DFT results

Compound & System & Method & Remark & Shortest distance from the molecule's I to an inhibitor's H [Å] & Height of the precursor's Hf above the undisturbed layer's top heavy atom [Å] & Net Bader charge of the adsorbed molecule [e] \\
\hline
Cu (111), bare & HfI4 adsorbed on a full inhibitor layer of ethanol (bound by EtOH → C2H5O* + ½ H2; 4.7 per nm²), 1.48 nm² supercell & r2SCAN+rVV10 & - & 3.18 & 3.8 & -0.02 \\
a-HfO2 with an OH site density of 6.7 sites/nm² & HfI4 adsorbed on a full inhibitor layer of aniline (bound by aniline + OH* → C6H6N* + H2O; 4.2 per nm²), 1.19 nm² supercell & r2SCAN+rVV10 & one patch of a glass that a learned potential made & 3.11 & 1.4 & 0.03 \\
Ru (0001), bare & HfI4 adsorbed on a full inhibitor layer of bis(dimethylamino)dimethylsilane (bound by SiMe2(NMe2)2 → SiC6H17N2* + ½ H2; 1.9 per nm²), 1.57 nm² supercell & r2SCAN+rVV10 & it binds more strongly between the inhibitors & 3.11 & 2.5 & -0.09 \\